Relaxed structures from a DFT study of interstitial V at the 90° Shockley partial in Si (Fd-3m)

They can include metastable forms and reference structures, such as a clean host or a free molecule. Learned potentials proposed many of the starting structures, and made any amorphous part.

The defect in the dipole's cell (Si576V, net moment 1 μB), relaxed in r2SCAN:
577
Lattice="18.8433 -18.9121 -0.0004 21.0148 18.9121 -0.0003 0 0 15.3992" pbc="T T T"
Si 16.45 -12.996 0.041
Si 23.081 -12.988 0.044
Si 18.666 -12.204 0.037
Si 25.253 -12.153 0.037
Si 11.926 -9.851 0.028
Si 7.476 -6.655 0.048
Si 9.706 -5.789 0.044
Si 30.702 5.836 0.024
Si 32.95 6.659 0.041
Si 26.25 9.063 0.002
Si 28.491 9.858 0.028
Si 15.179 12.152 0.028
Si 21.756 12.211 0.035
Si 17.349 12.994 0.034
Si 23.97 13.001 0.046
Si 21.003 -16.151 0.097
Si 16.546 -15.355 0.079
Si 9.698 -3.372 0.066
Si 31.843 -3.068 0.081
Si 5.07 -2.746 0.105
Si 35.35 2.74 0.095
Si 8.643 2.899 0.128
Si 30.675 3.431 0.052
Si 4.336 3.57 0.099
Si 17.255 15.346 0.083
Si 23.874 15.36 0.087
Si 19.428 16.158 0.09
Si 37.955 -0.397 0.169
Si 2.481 0.404 0.185
Si 35.698 0.391 0.227
Si 4.739 -0.391 0.256
Si 31.423 -0.848 0.486
Si 9.09 0.62 0.53
Si 11.359 0.628 1.424
Si 29.064 -0.487 1.621
Si 15.741 -0.398 1.694
Si 24.639 0.417 1.749
Si 26.47 -3.553 1.827
Si 13.15 -3.476 1.824
Si 19.904 -3.544 1.833
Si 28.68 -2.815 1.798
Si 15.451 -2.744 1.821
Si 22.141 -2.735 1.828
Si 22.389 -0.383 1.779
Si 18.003 0.39 1.761
Si 18.28 2.738 1.819
Si 24.939 2.764 1.848
Si 11.771 2.91 1.785
Si 20.514 3.548 1.836
Si 13.986 3.595 1.804
Si 14.049 5.934 1.844
Si 15.288 -9.849 1.926
Si 21.949 -9.839 1.919
Si 28.519 -9.794 1.868
Si 17.521 -9.061 1.916
Si 24.146 -9.026 1.91
Si 30.737 -6.783 1.865
Si 17.559 -6.696 1.876
Si 24.175 -6.679 1.874
Si 13.086 -5.857 1.878
Si 19.793 -5.903 1.87
Si 26.382 -5.899 1.854
Si 27.223 3.527 1.901
Si 20.625 5.907 1.87
Si 27.311 5.894 1.906
Si 16.258 6.694 1.866
Si 22.857 6.703 1.883
Si 9.683 6.801 1.861
Si 16.284 9.036 1.904
Si 22.896 9.065 1.918
Si 11.902 9.812 1.866
Si 18.478 9.849 1.915
Si 25.126 9.853 1.932
Si 17.688 -16.146 2.013
Si 19.886 -15.349 2.013
Si 13.075 -13.039 1.974
Si 19.784 -12.993 1.967
Si 15.306 -12.224 1.96
Si 21.982 -12.194 1.962
Si 10.812 -9.028 1.956
Si 10.828 -6.622 1.958
Si 32.931 -6.019 1.969
Si 6.32 -5.885 1.979
Si 32.894 -3.696 2.047
Si 6.249 -3.513 2.016
Si 35.004 -2.768 2.018
Si 8.469 -2.648 2.027
Si 31.909 2.613 1.986
Si 5.436 2.771 2.034
Si 34.148 3.493 1.993
Si 7.564 3.664 2.04
Si 7.505 5.996 1.968
Si 29.58 6.628 1.962
Si 29.607 9.035 1.954
Si 18.446 12.203 1.956
Si 25.107 12.222 1.965
Si 20.642 13.001 1.965
Si 20.541 15.357 2.009
Si 22.736 16.153 2.019
Si 1.412 -0.399 2.103
Si 39.017 0.407 2.093
Si 34.621 -0.421 2.163
Si 5.808 0.424 2.204
Si 32.308 0.259 2.319
Si 8.087 -0.31 2.389
Si 12.373 -0.305 3.42
Si 27.952 0.338 3.53
Si 14.667 0.403 3.596
Si 29.645 -3.738 3.736
Si 25.423 -2.736 3.741
Si 12.028 -2.648 3.741
Si 19.073 -0.403 3.697
Si 25.694 -0.387 3.661
Si 21.322 0.41 3.712
Si 14.992 2.747 3.722
Si 17.216 3.53 3.748
Si 10.768 3.759 3.736
Si 18.636 -9.845 3.846
Si 25.225 -9.821 3.839
Si 14.166 -9.054 3.847
Si 20.851 -9.05 3.839
Si 27.421 -9.045 3.795
Si 14.198 -6.672 3.807
Si 20.885 -6.692 3.8
Si 27.425 -6.725 3.78
Si 29.642 -6.044 3.777
Si 16.453 -5.905 3.796
Si 23.099 -5.885 3.794
Si 16.554 -3.542 3.753
Si 23.204 -3.53 3.758
Si 18.816 -2.755 3.755
Si 28.36 2.667 3.787
Si 21.59 2.761 3.764
Si 23.845 3.556 3.777
Si 17.323 5.885 3.785
Si 23.958 5.918 3.808
Si 10.775 6.064 3.775
Si 12.994 6.74 3.773
Si 19.535 6.695 3.799
Si 26.208 6.7 3.833
Si 12.999 9.06 3.793
Si 19.572 9.053 3.835
Si 15.203 9.815 3.836
Si 21.785 9.851 3.847
Si 21.004 -16.151 3.945
Si 16.54 -15.355 3.926
Si 16.449 -12.995 3.891
Si 23.081 -12.989 3.893
Si 18.665 -12.205 3.885
Si 25.253 -12.155 3.887
Si 11.927 -9.856 3.878
Si 7.476 -6.654 3.898
Si 9.707 -5.787 3.895
Si 9.698 -3.371 3.916
Si 35.339 2.745 3.937
Si 30.701 3.36 3.894
Si 4.337 3.57 3.948
Si 30.711 5.782 3.885
Si 32.94 6.654 3.893
Si 26.247 9.074 3.859
Si 28.491 9.859 3.88
Si 15.181 12.143 3.886
Si 21.758 12.21 3.884
Si 17.347 12.995 3.886
Si 23.971 13.001 3.895
Si 17.254 15.348 3.937
Si 23.877 15.36 3.935
Si 19.428 16.158 3.94
Si 31.778 -2.895 3.952
Si 5.072 -2.746 3.953
Si 37.943 -0.398 4.02
Si 2.489 0.405 4.03
Si 8.642 2.899 3.978
Si 4.744 -0.39 4.103
Si 35.678 0.39 4.075
Si 31.293 -0.617 4.315
Si 9.089 0.62 4.38
Si 29.043 -0.602 5.329
Si 11.357 0.628 5.273
Si 15.742 -0.398 5.548
Si 28.652 -2.893 5.648
Si 22.393 -0.383 5.637
Si 18.005 0.389 5.618
Si 24.641 0.414 5.6
Si 11.77 2.91 5.635
Si 28.518 -9.793 5.718
Si 30.737 -6.782 5.712
Si 17.561 -6.694 5.727
Si 24.167 -6.69 5.723
Si 13.087 -5.857 5.728
Si 19.794 -5.902 5.722
Si 26.372 -5.919 5.702
Si 26.437 -3.58 5.671
Si 13.152 -3.475 5.674
Si 19.904 -3.543 5.686
Si 15.453 -2.744 5.673
Si 22.139 -2.735 5.682
Si 18.277 2.738 5.673
Si 24.953 2.758 5.692
Si 20.509 3.549 5.692
Si 27.251 3.499 5.709
Si 13.985 3.596 5.655
Si 14.048 5.935 5.695
Si 20.624 5.908 5.723
Si 27.325 5.876 5.745
Si 16.259 6.687 5.714
Si 22.855 6.705 5.736
Si 9.682 6.802 5.712
Si 11.902 9.813 5.716
Si 13.086 -13.024 5.822
Si 19.783 -12.993 5.816
Si 15.314 -12.213 5.811
Si 21.981 -12.197 5.811
Si 15.293 -9.842 5.776
Si 21.946 -9.843 5.769
Si 17.525 -9.057 5.766
Si 10.813 -9.028 5.804
Si 24.142 -9.034 5.76
Si 10.829 -6.622 5.807
Si 32.921 -5.991 5.802
Si 6.32 -5.884 5.828
Si 31.949 2.647 5.848
Si 7.504 5.996 5.819
Si 29.59 6.625 5.801
Si 16.288 9.026 5.751
Si 29.609 9.032 5.803
Si 22.895 9.067 5.77
Si 18.479 9.847 5.763
Si 25.124 9.86 5.786
Si 18.449 12.201 5.802
Si 25.106 12.227 5.817
Si 20.645 13 5.813
Si 17.688 -16.144 5.859
Si 19.886 -15.349 5.86
Si 32.866 -3.658 5.859
Si 6.249 -3.511 5.866
Si 34.995 -2.765 5.867
Si 8.469 -2.647 5.877
Si 1.42 -0.399 5.944
Si 39.03 0.41 5.929
Si 5.433 2.771 5.885
Si 34.17 3.515 5.853
Si 7.562 3.664 5.891
Si 20.547 15.356 5.854
Si 22.741 16.153 5.866
Si 34.617 -0.419 6.023
Si 5.806 0.424 6.054
Si 8.086 -0.31 6.239
Si 32.325 0.303 6.165
Si 12.371 -0.305 7.269
Si 28.054 0.314 7.34
Si 14.663 0.403 7.445
Si 25.757 -0.389 7.481
Si 27.421 -9.044 7.646
Si 27.427 -6.724 7.631
Si 29.645 -6.047 7.629
Si 16.455 -5.903 7.648
Si 23.103 -5.882 7.644
Si 29.654 -3.742 7.597
Si 16.556 -3.541 7.605
Si 23.212 -3.526 7.609
Si 18.82 -2.753 7.609
Si 25.434 -2.733 7.591
Si 12.027 -2.648 7.59
Si 19.082 -0.402 7.554
Si 21.336 0.408 7.571
Si 14.989 2.747 7.572
Si 28.388 2.661 7.611
Si 21.599 2.76 7.612
Si 17.212 3.531 7.599
Si 23.858 3.553 7.621
Si 10.768 3.76 7.585
Si 17.321 5.885 7.637
Si 10.775 6.065 7.625
Si 12.993 6.744 7.625
Si 12.997 9.066 7.645
Si 16.455 -12.989 7.74
Si 23.08 -12.99 7.743
Si 18.67 -12.201 7.736
Si 25.252 -12.155 7.737
Si 11.93 -9.851 7.727
Si 18.639 -9.841 7.697
Si 25.225 -9.821 7.69
Si 14.169 -9.05 7.697
Si 20.854 -9.047 7.689
Si 7.476 -6.653 7.747
Si 14.2 -6.669 7.658
Si 20.889 -6.688 7.651
Si 9.707 -5.788 7.744
Si 30.722 3.38 7.74
Si 30.715 5.795 7.734
Si 23.963 5.915 7.656
Si 19.533 6.697 7.65
Si 26.215 6.689 7.67
Si 32.946 6.662 7.742
Si 19.571 9.055 7.686
Si 26.25 9.067 7.703
Si 15.204 9.814 7.673
Si 21.784 9.853 7.698
Si 28.492 9.86 7.726
Si 15.183 12.142 7.709
Si 21.757 12.212 7.735
Si 17.35 12.992 7.73
Si 23.97 13.004 7.747
Si 20.999 -16.151 7.796
Si 16.553 -15.349 7.779
Si 9.698 -3.372 7.766
Si 31.791 -2.9 7.795
Si 5.071 -2.745 7.804
Si 35.36 2.754 7.787
Si 8.642 2.9 7.828
Si 4.333 3.57 7.799
Si 17.262 15.344 7.774
Si 23.876 15.363 7.787
Si 19.434 16.158 7.782
Si 37.971 -0.395 7.855
Si 2.482 0.405 7.881
Si 35.726 0.402 7.9
Si 4.74 -0.39 7.954
Si 31.334 -0.619 8.15
Si 9.088 0.621 8.231
Si 11.356 0.628 9.123
Si 29.097 -0.591 9.199
Si 15.739 -0.398 9.396
Si 24.715 0.405 9.447
Si 26.454 -3.568 9.523
Si 13.15 -3.475 9.524
Si 19.913 -3.54 9.537
Si 28.672 -2.878 9.504
Si 15.451 -2.744 9.522
Si 22.153 -2.731 9.535
Si 22.44 -0.383 9.484
Si 17.999 0.391 9.464
Si 18.278 2.739 9.521
Si 24.969 2.755 9.534
Si 11.77 2.91 9.485
Si 20.511 3.55 9.536
Si 27.263 3.495 9.539
Si 13.984 3.596 9.505
Si 14.047 5.935 9.544
Si 15.296 -9.839 9.626
Si 21.949 -9.84 9.619
Si 28.519 -9.792 9.569
Si 17.528 -9.054 9.617
Si 24.145 -9.03 9.611
Si 30.736 -6.771 9.571
Si 17.565 -6.691 9.578
Si 24.173 -6.684 9.574
Si 32.936 -6.022 9.634
Si 13.086 -5.856 9.578
Si 19.799 -5.899 9.573
Si 26.379 -5.909 9.554
Si 20.625 5.909 9.571
Si 27.331 5.872 9.585
Si 29.589 6.636 9.644
Si 16.257 6.693 9.563
Si 22.856 6.705 9.582
Si 9.683 6.803 9.562
Si 16.285 9.034 9.597
Si 22.895 9.067 9.618
Si 11.9 9.821 9.571
Si 18.478 9.849 9.614
Si 25.126 9.854 9.632
Si 17.685 -16.144 9.716
Si 19.884 -15.349 9.715
Si 13.092 -13.018 9.67
Si 19.784 -12.993 9.668
Si 15.318 -12.21 9.66
Si 21.982 -12.195 9.663
Si 10.814 -9.027 9.654
Si 10.829 -6.622 9.658
Si 6.319 -5.884 9.678
Si 32.903 -3.705 9.672
Si 6.248 -3.512 9.716
Si 35.013 -2.771 9.702
Si 8.468 -2.648 9.727
Si 31.964 2.652 9.685
Si 5.434 2.771 9.734
Si 34.179 3.523 9.701
Si 7.562 3.665 9.74
Si 7.504 5.997 9.669
Si 29.608 9.038 9.65
Si 18.447 12.203 9.652
Si 25.107 12.223 9.666
Si 20.643 13.002 9.663
Si 20.543 15.358 9.704
Si 22.737 16.155 9.718
Si 1.415 -0.397 9.8
Si 34.682 -0.418 9.835
Si 39.022 0.41 9.786
Si 32.432 0.319 9.93
Si 5.805 0.424 9.905
Si 8.085 -0.31 10.089
Si 12.37 -0.305 11.119
Si 28.148 0.322 11.257
Si 14.663 0.404 11.294
Si 25.458 -2.722 11.449
Si 12.026 -2.647 11.44
Si 19.082 -0.402 11.392
Si 25.823 -0.383 11.351
Si 21.337 0.408 11.399
Si 14.991 2.748 11.421
Si 17.214 3.535 11.448
Si 10.768 3.759 11.435
Si 18.64 -9.842 11.547
Si 25.228 -9.816 11.541
Si 14.168 -9.051 11.546
Si 20.856 -9.045 11.54
Si 27.424 -9.037 11.497
Si 14.2 -6.669 11.507
Si 20.895 -6.686 11.502
Si 27.433 -6.715 11.483
Si 29.643 -6.015 11.488
Si 16.454 -5.904 11.497
Si 23.111 -5.876 11.496
Si 29.669 -3.701 11.465
Si 16.555 -3.541 11.453
Si 23.23 -3.519 11.462
Si 18.818 -2.753 11.455
Si 28.384 2.673 11.451
Si 21.6 2.76 11.455
Si 23.858 3.553 11.458
Si 17.321 5.89 11.486
Si 23.962 5.915 11.5
Si 10.775 6.065 11.475
Si 12.993 6.743 11.474
Si 19.534 6.697 11.499
Si 26.216 6.683 11.514
Si 12.998 9.064 11.494
Si 19.57 9.055 11.535
Si 15.204 9.814 11.526
Si 21.784 9.853 11.547
Si 21.004 -16.15 11.646
Si 16.539 -15.354 11.637
Si 16.452 -12.994 11.592
Si 23.082 -12.987 11.594
Si 18.668 -12.203 11.587
Si 25.254 -12.151 11.588
Si 11.93 -9.852 11.577
Si 7.475 -6.653 11.597
Si 9.706 -5.788 11.594
Si 9.697 -3.371 11.616
Si 31.847 -2.954 11.592
Si 35.337 2.745 11.646
Si 30.706 3.389 11.563
Si 4.337 3.572 11.649
Si 30.715 5.801 11.572
Si 32.947 6.66 11.59
Si 26.251 9.062 11.552
Si 28.49 9.861 11.575
Si 15.184 12.141 11.561
Si 21.756 12.212 11.584
Si 17.349 12.995 11.583
Si 23.97 13.002 11.595
Si 17.259 15.349 11.627
Si 23.874 15.361 11.636
Si 19.432 16.16 11.636
Si 5.07 -2.746 11.654
Si 37.958 -0.394 11.718
Si 2.484 0.405 11.733
Si 8.642 2.899 11.678
Si 31.461 -0.676 11.822
Si 4.74 -0.39 11.805
Si 35.701 0.394 11.766
Si 9.087 0.621 12.081
Si 11.356 0.628 12.974
Si 29.389 -0.442 13.103
Si 15.742 -0.398 13.243
Si 22.411 -0.383 13.32
Si 18.004 0.391 13.309
Si 24.673 0.412 13.258
Si 11.771 2.91 13.334
Si 28.519 -9.793 13.418
Si 30.735 -6.775 13.416
Si 17.56 -6.696 13.426
Si 24.193 -6.663 13.423
Si 13.086 -5.856 13.427
Si 19.795 -5.902 13.42
Si 26.404 -5.873 13.404
Si 13.15 -3.475 13.373
Si 19.907 -3.543 13.383
Si 26.522 -3.519 13.372
Si 15.451 -2.744 13.37
Si 22.145 -2.734 13.377
Si 28.74 -2.737 13.37
Si 18.28 2.74 13.369
Si 24.954 2.757 13.379
Si 20.515 3.549 13.384
Si 27.247 3.488 13.38
Si 13.985 3.595 13.354
Si 14.049 5.934 13.393
Si 20.626 5.908 13.419
Si 27.32 5.867 13.437
Si 16.257 6.695 13.415
Si 22.857 6.703 13.43
Si 9.683 6.802 13.412
Si 11.901 9.818 13.418
Si 13.075 -13.044 13.522
Si 19.787 -12.989 13.518
Si 15.306 -12.226 13.51
Si 21.986 -12.189 13.512
Si 15.288 -9.85 13.475
Si 21.956 -9.832 13.469
Si 17.522 -9.061 13.466
Si 10.812 -9.028 13.502
Si 24.155 -9.015 13.46
Si 10.828 -6.622 13.507
Si 32.935 -6.025 13.493
Si 6.319 -5.885 13.528
Si 32.912 -3.706 13.513
Si 31.898 2.612 13.494
Si 7.505 5.996 13.519
Si 29.578 6.633 13.48
Si 16.284 9.037 13.452
Si 29.605 9.038 13.5
Si 22.895 9.066 13.467
Si 18.478 9.849 13.464
Si 25.126 9.852 13.48
Si 18.446 12.203 13.503
Si 25.106 12.222 13.515
Si 20.642 13.002 13.514
Si 17.691 -16.144 13.563
Si 19.889 -15.346 13.563
Si 6.247 -3.512 13.567
Si 35.013 -2.761 13.563
Si 8.468 -2.648 13.577
Si 39.023 0.409 13.64
Si 5.435 2.771 13.585
Si 34.141 3.485 13.573
Si 7.563 3.664 13.591
Si 20.541 15.357 13.557
Si 22.736 16.153 13.568
Si 1.415 -0.399 13.651
Si 34.637 -0.411 13.72
Si 32.343 0.262 13.724
Si 5.805 0.423 13.755
Si 8.085 -0.31 13.94
Si 12.372 -0.305 14.968
Si 14.666 0.403 15.143
V 30.245 0.945 15.09
Si 19.078 -0.403 15.241
Si 25.672 -0.403 15.192
Si 21.331 0.409 15.249
Si 27.898 0.361 15.201
Si 27.421 -9.043 15.346
Si 20.888 -6.69 15.349
Si 27.426 -6.722 15.332
Si 29.639 -6.037 15.333
Si 16.453 -5.905 15.346
Si 23.104 -5.884 15.342
Si 29.645 -3.726 15.298
Si 16.554 -3.542 15.302
Si 23.21 -3.53 15.305
Si 18.816 -2.754 15.303
Si 25.44 -2.752 15.288
Si 12.027 -2.648 15.29
Si 14.992 2.747 15.27
Si 21.599 2.76 15.306
Si 17.215 3.533 15.297
Si 23.858 3.553 15.314
Si 10.769 3.759 15.285
Si 17.322 5.889 15.336
Si 10.776 6.065 15.324
Si 12.995 6.741 15.323
Si 19.535 6.697 15.348
Si 13 9.062 15.342
Si 18.637 -9.844 15.396
Si 25.226 -9.818 15.389
Si 14.166 -9.054 15.396
Si 20.853 -9.048 15.388
Si 14.198 -6.671 15.356
Si 28.289 2.734 15.367
Si 23.961 5.915 15.352
Si 26.214 6.685 15.368
Si 19.571 9.055 15.385
Si 15.202 9.821 15.383
Si 21.784 9.851 15.397
